We ran HISS on Ti₂PdAl₃ [R-3m, no. 166] and found that its minimum optical phonon frequency ω_min at the Γ point (imaginary modes negative) is 115.3 cm^-1. When ordered BaSe₀.₂₅Te₀.₇₅ [Pmmm, no. 47] (-2.4% equibiaxial strain in (001)) is calculated with r²SCAN+D4, the minimum optical phonon frequency ω_min at the Γ point (imaginary modes negative) is 38.80 cm^-1, the average ε∞ is 5.336 and the long-wavelength index of refraction (isotropic average) is 2.310. We ran rVV10 on AuNO₂F₆ [P2/m, no. 10] (at p = 1.5 GPa) and found that its minimum optical phonon frequency ω_min at the Γ point (imaginary modes negative) is 35.35 cm^-1. When bismuth oxyselenide [Immm, no. 71] is calculated with MACE-MPA-0 (machine-learned potential), the minimum optical phonon frequency ω_min at the Γ point (imaginary modes negative) is -52.80 cm^-1. When NbVMo2 [F-43m] is calculated with PET-OMAD-S (machine-learned potential), the minimum optical phonon frequency ω_min at the Γ point (imaginary modes negative) is 206.4 cm^-1. We ran GGA-PBEsol on Mg₂PbSiPAs₃ [P1, no. 1] and found that its minimum optical phonon frequency ω_min at the Γ point (imaginary modes negative) is 56.48 cm^-1. We ran PET-OMAD-S (machine-learned potential) on ScHfN [P-6m2, no. 187] and found that its minimum optical phonon frequency ω_min at the Γ point (imaginary modes negative) is 44.88 cm^-1. When KLiPtF₆ [P312, no. 149] is calculated with r²SCAN, the minimum optical phonon frequency ω_min at the Γ point (imaginary modes negative) is 89.36 cm^-1, the average ε∞ is 2.143, the long-wavelength index of refraction (isotropic average) is 1.464 and the optical anisotropy Δn (ne − no) is -0.057. We ran MACE-MPA-0 (machine-learned potential) on ZrPtGe [P-62m, no. 189] and found that its minimum optical phonon frequency ω_min at the Γ point (imaginary modes negative) is 46.14 cm^-1. When LuBi2O4Cl [P4/mmm] is calculated with PET-OMat-S (machine-learned potential), the minimum optical phonon frequency ω_min at the Γ point (imaginary modes negative) is 53.41 cm^-1. When BaMnGe [P4/nmm, no. 129] (at p = 2 GPa) is calculated with SevenNet-l3i5 (machine-learned potential) (remark: doubtful: it relaxed to a cell whose proportions differ from the given one's by over 8%), the minimum optical phonon frequency ω_min at the Γ point (imaginary modes negative) is 66.29 cm^-1. When MgHg₆Se₅Te₂ [R3m, no. 160] (-2.4% (0001) biaxial strain, out-of-plane dimension fixed) is calculated with GGA-PBEsol, the minimum optical phonon frequency ω_min at the Γ point (imaginary modes negative) is 11.34 cm^-1.